DFT results

Compound	Space group	Case	Functional	Remark	Result
amorphous InZnO_x (In/Zn = 5/1)	-	O atom (bonded to 4 In; 2.67 Å from the defect) at an O vacancy (charge 0; the missing O was bonded to 4 In; nearest metals In at 1.9 Å, In at 1.9 Å, In at 2.3 Å, In at 2.4 Å and In at 3.8 Å)	LAK on r²SCAN geometries	such values missed their lab check; a learned potential made the glass; it may ionize in a larger cell	oxygen-17 quadrupolar coupling C_Q -2.02 MHz
hydroxylated α-cristobalite SiO2(101) (single silanols, 4.9 OH/nm²)	-	band of the Si-O stretch of OH bonded to Si (mixed with the motion of the slab's own bonds; 2 modes per cell) at the reacting site after the step O-H* + BCl3 → O-BCl2* + HCl, supercell cross-section 1.6 nm²	r²SCAN+rVV10	such values missed their lab check in r2SCAN+rVV10; the product may have lower forms	intensity-weighted average harmonic wavenumber 970 cm^-1; harmonic wavenumber after deuteration (H → D) 943 cm^-1
N_O defect near the Al2O3-on-Al0.25Ga0.75N(0001) interface	-	1.0 Å into the amorphous Al2O3 from interface 1, the Ga face, (0001), of Al0.25Ga0.75N against Al2O3, at a site bonded to 2 Al + 1 Ga, Fermi level at the VBM of Al0.25Ga0.75N, against N2 molecules and O2 molecules	HISS	one site in one model; includes a wider rearrangement of the stack; not converged with the cell's size; not checked against measurements	formation energy for a defect charge of +4 -0.25 eV; formation energy for a defect charge of +2 1.59 eV
unsupported (-111) nanosheet comprising 6 cationic layers of m-ZrO2 (P21/c)	-	Ba-doped in the top cation layer, 1 Ba on Zr sites and 1 oxygen vacancy per 44 Å², unpassivated	one-shot HSE06 on r²SCAN+rVV10 orbitals and geometries	not checked against measurements; the k-mesh can miss a band edge	E_vac − E_VBM at the surface closest to the dopants 5.85 eV; IP (far surface) 7.60 eV; dopant-side electron affinity 0.77 eV; EA (far face) 2.52 eV; calculated VBM–CBM gap (counting any surface states) 5.08 eV
N replacing O, plus added H, near the interface of an amorphous Al2O3 layer on amorphous In3GaZn2O8	-	z = 2.4 Å into amorphous In3GaZn2O8, with z = 0 at interface 1	r2SCAN	one site in one model; includes a wider rearrangement of the stack; its depth differs with its charge; the passivant doesn't stay bonded at the defect; not checked against measurements	E_reaction (passivation, H2 reservoir) at E_F = E_midgap of amorphous In3GaZn2O8, negative for exothermic -0.72 eV
2H-aluminium nitride	-	calcium–sulfur complex (Ca_Al–S_N), charge-state-specific ground-state geometry	r2SCAN	the pair may not be bound; one charge would lose its carrier to a band; not checked against measurements	trap level E_t − E_v (2+/+) -0.17 eV; linear pressure coefficient of ε(+2/+1) − E_VBM -4 meV/GPa; pressure coefficient of the depth of the (+2/+1) charge transition level below the conduction band edge 46 meV/GPa
α-Al2O3	R-3c	Ca on Al's site next to N on O's site, charge +1, spin 1/2, about C1 symmetry, nucleus: Al with 6 O at 1.83 to 2.01 Å, 2.63 Å from the atom with the most spin	r²SCAN on HSE06 geometries	this charge is never the stable one; the isotropic part lacks core polarization	²⁷Al Fermi contact coupling A_iso 17.0 MHz; ²⁷Al anisotropic hyperfine constant b (A∥ = a + 2b) 1.72 MHz
F adsorbed on clean GaAs(110), coverage 17.7 nm⁻²	-	reaction 1/2 F2(g) → F(surface), 1.35 nm^2 surface supercell	rev-vdW-DF2//r²SCAN+rVV10	r2SCAN+rVV10 missed its lab check on metals; a rebuilt layer, which a real surface needn't reach	integral reaction energy at this coverage, averaged from zero coverage -3.22 eV; average reaction energy from 13.3 per nm² to this coverage -3.00 eV